Ti₄ZnPbC₂ (P-6m2), -3% strain along the [11-20] axis, no transverse cell relaxation | DFT-PBE | mean nearest-neighbor separation 2.314 Å | shortest Ti–neighbor distance in the first coordination shell 2.102 Å | largest Ti–ligand distance in the first coordination shell 2.137 Å
Ge2SiN4 (P21/m), +1.5% biaxial strain in the (001) plane, other dimensions held | DFT-PBEsol | mean nearest-neighbor separation 1.793 Å | shortest N–neighbor distance in the first coordination shell 1.740 Å | largest N–ligand distance in the first coordination shell 1.872 Å
ThFe₂ (Fd-3m), lattice parameters set to ThOs₂ values | DFT-PBEsol | mean nearest-neighbor separation 2.856 Å | average Fe-site bond length (6 nearest neighbors) 2.700 Å
VSnSe₄, 2D sheet, -0.8% in-plane biaxial strain | DFT-PBEsol | mean nearest-neighbor separation 2.511 Å | thickness t measured between outermost atomic centres 3.150 Å | shortest Se–neighbor distance in the first coordination shell 2.454 Å | largest Se–ligand distance in the first coordination shell 2.717 Å
Ti₆IrAu (Pm-3), +3% strain along the [001] axis, no transverse cell relaxation | DFT-PBEsol | mean nearest-neighbor separation 2.561 Å | shortest Ti–neighbor distance in the first coordination shell 2.446 Å | largest Ti–ligand distance in the first coordination shell 3.127 Å
ZrNbC₂ (R-3m), +1.5% strain along the [0001] axis, no transverse cell relaxation | DFT-PBE | mean nearest-neighbor separation 2.285 Å | shortest C–neighbor distance in the first coordination shell 2.266 Å | largest C–ligand distance in the first coordination shell 2.340 Å
InAl₂N₃ (Cc), (001) plane strained biaxially by -2.25%, remaining dimensions unchanged | DFT-PBEsol | mean nearest-neighbor separation 1.898 Å | shortest In–neighbor distance in the first coordination shell 2.102 Å | largest In–ligand distance in the first coordination shell 2.130 Å
CuGaO₂ (P3m1), (0001) plane strained biaxially by +1%, remaining dimensions unchanged | PBE+D3(BJ) | mean nearest-neighbor separation 1.934 Å | shortest Cu–neighbor distance in the first coordination shell 1.874 Å | largest Cu–ligand distance in the first coordination shell 2.111 Å